With r²SCAN+rVV10, we obtain for a free-standing (010) film of 6 cation layers cut from brookite (Pbca) TiO2 (indexed on a 9.2 × 5.4 × 5.1 Å cell, with 2 HF taken up on each face per 47 Å² cell) (remark: not checked against measurements; sensitive to the arrangement of H) a mean bond length of F bound to 1 cation (at the face with the higher vacuum level) of 1.79 Å, a mean Bader charge of F bound to 1 cation (at the face with the higher vacuum level) of -0.64 e, a mean bond length of O bound to 2 cations (at the face with the higher vacuum level) of 1.82 Å, a mean Bader charge of O bound to 2 cations (at the face with the higher vacuum level) of -1.09 e, a mean bond length of O bound to 3 cations (at the face with the higher vacuum level) of 1.96 Å and a mean Bader charge of O bound to 3 cations (at the face with the higher vacuum level) of -1.18 e.